Computed values

DFT (r2SCAN) run on V2NiRh intermetallic (space group P4/mmm, No. 123) finished: electron occupation of the 3d subshell per vanadium atom = 3.9, EF-referenced center of mass of the occupied V 3d partial DOS = -1.88 eV, electron occupation of the 3d subshell per nickel atom = 8.8, EF-referenced center of mass of the occupied Ni 3d partial DOS = -2.25 eV, electron occupation of the 4d subshell per rhodium atom = 8.3, EF-referenced center of mass of the occupied Rh 4d partial DOS = -3.49 eV
DFT (r2SCAN) run on scandium rhodium copper silicide ScRhCuSi2 (space group I-4m2, No. 119) finished: imaginary dielectric function ε2 (interband only) at 3 eV = 10, imaginary dielectric function ε2 (interband only) at 5 eV = 8.6